DFT results

| crystal | symmetry | case | functional | remark | work function [eV] |
|---|---|---|---|---|---|
| TaN | P-6m2 | free-standing 1.17 nm thick (11-20) film, 8 atomic layers | r2SCAN | this method missed its lab check on elements' work functions; magnetic here, unlike the bulk, perhaps spuriously | 4.25 |